Calculated properties

Ti3Al7(110) surface (No. 12), 3.7 Å thin film by r2SCAN meta-GGA => work function 4.23 eV